{"formula": "4H-SiC", "case": "substitutional iridium impurity at the silicon site (Ir_Si), 4H polytype, charge -1, spin 1, on the hexagonal site of Si, about Cs symmetry, nucleus: Si with 4 C at 1.84 to 1.89 Å, 3.12 Å from the atom with the most spin", "xc": "DD-PBE0 on HSE06 geometries", "remark": "the ground state is unsure; the isotropic part lacks core polarization", "isotropic part of the ²⁹Si hyperfine tensor [MHz]": -11.9, "anisotropic ²⁹Si hyperfine constant b (A∥ = a + 2b) [MHz]": -0.82}